{"formula": "BaZnSn2Se6", "sg": "P1", "xc": "r2SCAN", "mean atomic volume [Å³ per atom]": 29.7}
{"formula": "ZnNa2S2", "sg": "P-4m2", "xc": "r2SCAN", "net magnetization [μ_B/atom]": 0.00}
{"formula": "Mo2Ba3O5I2", "sg": "I4/mmm", "xc": "r2SCAN", "crystal density [g/cc]": 6.12, "E_hull (compound itself excluded from the hull) [meV per atom]": 203, "cohesion energy [eV/atom]": 5.07}
{"formula": "Li4Fe3VO8", "sg": "R-3m", "xc": "r²SCAN+U", "crystal density [g/cc]": 4.28, "E_hull (compound itself excluded from the hull) [meV per atom]": 37}
{"formula": "YAuCl6", "sg": "C2", "xc": "r2SCAN", "mean atomic volume [Å³ per atom]": 30.8}
{"formula": "Ca2AsO4Cl", "sg": "Pbcm", "xc": "G0W0 with the Bethe-Salpeter equation (from r²SCAN)", "calculated optical energy gap from BSE on top of G0W0 [eV]": 6.84, "energy of the lowest-lying direct excitonic state at the G₀W₀+BSE level [eV]": 6.86, "calculated binding energy of the exciton associated with the optical gap [eV]": 0.62}
{"formula": "Mn2CoLi3O6", "sg": "C2", "xc": "r²SCAN+U", "crystal density [g/cc]": 4.44, "E_hull (compound itself excluded from the hull) [meV per atom]": 26}
{"formula": "Zn2RbSbAs", "sg": "P4/mmm", "xc": "r²SCAN+rVV10", "mean atomic volume [Å³ per atom]": 25.8}